Simulation summary

When a surface Al atom (bonded to 3 N, and to C of the adsorbate; 1.7 Å below the adsorbate-free surface's top heavy atom) beside intact adsorbed AlMe2Cl on F/AlN(0001) at θ = 0.75 F per surface Al (adsorbate coverage of 1.00 per nm²) is calculated with r2SCAN on r2SCAN+rVV10 geometries (remark: the slab has an unscreened polarization field; at best metastable, as a reacted form is lower; a bond of the surface opens), the Bader charge of Al (ground state) is 2.38 e and the Bader charge of Al (with the core hole, counting its charge) is 2.58 e.